First-principles data

Compound  Symmetry  Case  Theory  Remark  Result
Ni1 V2  Fmmm  -1% isotropic strain within the (010) plane  MEAM (force field)  doubtful: it relaxed to a cell whose proportions differ from the given one's by over 8%  energy relative to the unstrained cell 3.079 meV/atom; mean in-plane stress, positive in tension -3.923 GPa
Nb2 O5  C2/m  -0.8% [100] uniaxial strain  r2SCAN+rVV10  doubtful: it relaxed to a cell whose proportions differ from the given one's by over 8%  energy relative to the unstrained cell 0.162 meV/atom; uniaxial stress, positive in tension -0.405 GPa
Ge2 O7 Sc1 Y1  C2  ε_biax = -2.4% in the (001) plane, all other strains zero  r2SCAN+D3(BJ)-ATM  -  energy relative to the unstrained cell 15.36 meV/atom; mean in-plane stress, positive in tension -8.146 GPa
In3AlAs2Sb2  Pmm2  +3% uniaxial strain along [010], other dimensions held  DFT-PBEsol  -  energy relative to the unstrained cell 7.348 meV/atom; uniaxial stress, positive in tension 2.565 GPa
Be4 Se1 Te3  Amm2  +3% isotropic strain within the (010) plane  AM05  -  energy relative to the unstrained cell 11.75 meV/atom; mean in-plane stress, positive in tension 2.808 GPa
BaSiN2  I-42d  +2.4% biaxial strain in the (110) plane, other dimensions held  BLYP  -  energy relative to the unstrained cell 13.37 meV/atom; mean in-plane stress, positive in tension 5.457 GPa
TaNb5S6  P-31m  +2% biaxial strain in the (0001) plane  DFT (r2SCAN)  doubtful  energy relative to the unstrained cell 10.71 meV/atom
Ag2 Cs1 F6 Rh1  R-3  +1.6% axial strain along [11-20] at fixed cross-section  DFT (r2SCAN)  -  energy relative to the unstrained cell 0.987 meV/atom; uniaxial stress, positive in tension 1.112 GPa